Simulation summary

When H2 adsorbed on a full inhibitor layer of acetic acid (bound by AcOH → C2H3O2* + ½ H2; 5.6 per nm²) on bare TiN(100) (1.78 nm² cell) is calculated with r²SCAN+rVV10, the shortest adsorbate–surface H–O distance (H of the adsorbate, O of the surface) is 2.81 Å and the net molecular charge in the adsorbed state (Bader partitioning) is 0.00 e.
When H2 adsorbed on a full inhibitor layer of CF3COOH (bound by CF3COOH + OH* → C2O2F3* + H2O; 3.4 per nm²) on amorphous SiO2 with 4.1 OH per nm² (1.45 nm² cell) is calculated with r²SCAN+rVV10 (remark: one patch of a glass that a learned potential made; the slab has a lower form), the shortest adsorbate–surface H–O distance (H of the adsorbate, O of the surface) is 2.82 Å and the net molecular charge in the adsorbed state (Bader partitioning) is 0.01 e.